First-principles data

Formula	Functional	Remark	ΔG_ads (harmonic approximation, 200 °C, 10 Pa) [eV]	ΔG_ads (harmonic approximation, 300 °C, 10 Pa) [eV]	ΔG_ads (harmonic approximation, 400 °C, 10 Pa) [eV]
adsorbed HCHO on Mo(110)	r²SCAN+rVV10//rev-vdW-DF2	the same calculation in rev-vdW-DF2 missed its lab check on binding energies	-1.41	-1.14	-0.89